First-principles data

With r2SCAN + Landauer transport, we obtain for C interstitial at the asymmetric 86° (8 $\bar{9}$ 1 5)/(4 $\bar{3}$ $\bar{1}$ $\bar{1}$5) grain boundary in hcp Ru (site ranked 2 of 84 from the most stable by a learned potential, 0.97 solute atoms per nm²) (remark: this method missed its lab check on pure metals' clean boundaries) an additional specific resistance due to the solute of -0.002 fΩ m², a specific resistance (resistance × area) of 0.812 fΩ m², a mean electron reflectance with the (8 $\bar{9}$ 1 5) grain as the incident side of 54.2 %, a mean electron reflectance with the (4 $\bar{3}$ $\bar{1}$ $\bar{1}$5) grain as the incident side of 60.1 % and a Landauer conductance per unit area of 0.7033 ×10¹⁵ S/m². Calculations on a C atom (bonded to 3 F and C) of intact adsorbed CF3COOH on clean (010) face of orthorhombic NiSi (Pnma, shortest axis b) (coverage 0.89 per nm²) with r2SCAN+rVV10 (remark: the thin slab distorts; the surface is metastable, as it has a lower form; at best metastable, as a reacted form is lower) yield a bonded C–F distance of 1.34 angstrom, an interatomic distance between bonded C atoms of 1.53 angstrom and a height above the topmost non-hydrogen atom of the adsorbate-free surface of 2.9 angstrom. With transition-state theory on rev-vdW-DF2//r2SCAN+rVV10, we obtain for the reaction [C4H10O3P]* + MoOCl4 → Cl* + [C4H10O3P]MoOCl3* at a full inhibitor layer of butylphosphonic acid (bound by BuPO3H2 → PC4H10O3* + ½ H2; 5.4 per nm²), less one molecule per cell, on bare W(110) (1.48 nm² cell, gas at 10 Pa) (remark: not checked against measurements; each molecule is taken to wait as the bound ion; from a constrained structure, not a true saddle; the adsorbed precursor is ionized, so this holds only at about one per cell; the product can fall back, so it assumes a further step that takes 1 s; the reference layer relaxed to a lower form; with estimated vibrations) a log10 of the net rate per site in s⁻¹ at 250 °C, ignoring competing reactions of -8.0, a log10 of the net rate per site in s⁻¹ at 400 °C, ignoring competing reactions of -6.6 and a log10 of the net rate per site in s⁻¹ at 550 °C, ignoring competing reactions of -5.6. Calculations on Si$_\text{N}$-Al$_\text{Si}$ in beta-N$_4$Si$_3$ (charge +4, Cs symmetry, local vibrational mode: the 3rd highest of 3, mostly of atoms other than the defect's Al, in a phonon gap) with DFT-r2SCAN (remark: may lie within the host's longitudinal optical band) yield a fraction of the mode's kinetic energy on an N atom 1.98 Å from the defect's Al (larger fraction of 2 such atoms) of 0.23, a mode KE fraction on one nearby N of 0.16, a fraction of the mode's kinetic energy on one N atom 2.02 Å from the defect Al atom of 0.16, a fractional contribution to the mode's kinetic energy from the smaller contributor of 2 nitrogen atoms 1.98 Å from the defect's aluminum of 0.10 and a mode KE fraction on one nearby Si of 0.03. Calculations on the gas-phase dissociative ionization e⁻ + RuCl2(CO) → RuCl2 + CO⁺ + 2 e⁻ with r2SCAN-D4//ωB97X-D3(BJ) (remark: not checked against measurements) yield a 0 K thermochemical threshold energy of 15.54 eV. Calculations on the etch step *AsH + HF(g) → F (on 2 Ga) + *AsH-H (HF splitting its H-F bond) on GaAs(100)-(2×2), ending in As dimers with one H each (1.28 nm² cell) with r2SCAN+rVV10 yield a ΔZPE of activation from the adsorbed state of -0.10 eV, a ΔZPE of the transition state relative to the separated reactants of -0.05 eV, a zero-point energy correction to the pre-reaction adsorption energy of 0.04 eV and a zero-point vibrational energy correction to the reaction energy, separated reactants to product of -0.02 eV. With LAK on r2SCAN geometries, we obtain for an H atom (of a hydroxyl; nearest O at 0.978 and 1.84 Å; its O has Ga at 1.90 Å (which has 4 O), Ga at 2.03 Å (5 O)) at interstitial H (charge +1; as a hydroxyl; nearest metals Ga at 2.3 Å, Ga at 2.4 Å, In at 2.6 Å, Ga at 3.0 Å and Ga at 3.0 Å) in InGaZnO$_4$ (amorphous, quench rate = 3 K/ps) (remark: such values missed their lab check, which had only other elements; a learned potential made the glass) a ²H quadrupole coupling constant C_Q of 0.245 MHz and a quadrupolar asymmetry parameter η$_Q$ of 0.05. With DFT-r2SCAN, we obtain for an Rh atom inserted into amorphous Ru$_{50}$Ti$_{50}$ (relaxed from the largest voids, mean over sites) (remark: a learned potential made the glass) a Rh Bader charge at the local minimum of -1.15 e, a volume of the Bader basin of Rh at its resting site of 18.8 Å^3, a magnetic moment on Rh at its relaxed site of 0.0 μB and a shortest interatomic distance from Rh after relaxation of 2.40 angstrom. Calculations on the reaction SiH2N(CH3)2* → SiHN(CH3)2* + H* on Si-terminated hexagonal MoSi2(10-11) with r2SCAN+rVV10//rev-vdW-DF2 (remark: the same calculation in rev-vdW-DF2 missed its lab check; the surface itself rearranges) yield a forward activation barrier from the adsorbed reactant of 0.06 eV. Calculations on HBr adsorbed on amorphous HfO2 with 6.7 F per nm² (coverage 0.84 per nm², reacted: split into Br (on Hf) and H (on O), 1 Br-H bond opened) with r2SCAN+rVV10 (remark: not checked against measurements; one small patch, and a learned potential made the glass; the surface is metastable, as it has a lower form; other products may be lower) yield a reactive adsorption energy relative to the gas-phase molecule (negative = exothermic) of -1.50 eV. Calculations on a free-standing 0.45 nm thick (100) film of RuAl [Pm-3m] (3 atomic layers, both faces Al-terminated) with DFT-r2SCAN (remark: magnetic here, unlike the bulk, perhaps spuriously) yield a max. site magnetic moment of 0.14 μB, a lowest site magnetic moment (largest moment taken as positive) of 0.03 μB and a Σμ_i over all atoms in the 3-atom cell of 0.20 μB. Calculations on a Se vacancy near the interface of amorphous HfO2 on monolayer WSe2 (1.6 Å into the monolayer WSe2 from interface 2, at a site bonded to 3 W) with HSE06+D3(BJ) (remark: one site in one model) yield a net spin magnetic moment in charge state -2 of 0.00 μB and a d(W–W), shortest across the vacancy in the -2 charge state of 2.81 angstrom. Calculations on wurtzite AlN with Ca on 16.7% of the cation sites and Ta on 8.33% of the cation sites (stress-free, one quasi-random Al36Ca8Ta4N48 cell, single domain) with DFT (LDA) (remark: not checked against measurements) yield a piezoelectric coefficient e$_{33}$ of 1.87 C/m2, a piezoelectric coefficient e$_{31}$ of -0.58 C/m2, a piezoelectric coefficient e$_{15}$ of -0.43 C/m2 and an e31,f piezoelectric coefficient of a substrate-clamped film of -1.52 C/m2. Calculations on an isolated neutral B–Mn atom pair (lowest electronic state found, head-on collision, by centre-of-mass energy) with scalar-relativistic ωB97M-V (remark: not checked against measurements) yield a minimum internuclear distance at a collision energy of 1 eV of 1.402 angstrom, a minimum internuclear distance at a collision energy of 3 eV of 1.272 angstrom, a minimum internuclear distance at a collision energy of 10 eV of 1.089 angstrom, a minimum internuclear distance at a collision energy of 30 eV of 0.899 angstrom, a minimum internuclear distance at a collision energy of 100 eV of 0.685 angstrom and a minimum internuclear distance at a collision energy of 300 eV of 0.4977 angstrom. Calculations on V$_\text{In}$ in bixbyite In$_2$O$_3$ (charge +1, spin 1, on the In site with 6 O at a mean 2.19 Å, about C1 symmetry, nucleus: In with 6 O at 2.07 to 2.29 Å, 2.29 Å from the atom with the most spin) with r2SCAN on HSE06 geometries (remark: a lower, rearranged state exists; the state is in doubt; the isotropic part lacks core polarization) yield an isotropic hyperfine coupling constant a$_{iso}$ for ¹¹⁵In of -47.9 MHz and a ¹¹⁵In anisotropic HF coupling A$_{aniso}$ (A∥ = A$_{iso}$ + 2A_aniso) of -0.62 MHz. With PBEsol on HSE06 geometries, we obtain for V$_\text{O}$-B$_\text{Si}$ in sinoite (N$_2$OSi$_2$) (charge 0, spin 1/2, about C1 symmetry, nucleus: O with 2 Si at 1.62 Å, 3.78 Å from the atom with the most spin) a ¹⁷O isotropic hyperfine coupling constant of -6.34 MHz, a ¹⁷O anisotropic HFCC A$_{aniso}$ (A∥ = A$_{iso}$ + 2A_aniso) of -0.51 MHz, a ¹⁷O C$_Q$ of -5.03 MHz and an atomic spin population (Voronoi partitioning) of 0.004 electrons.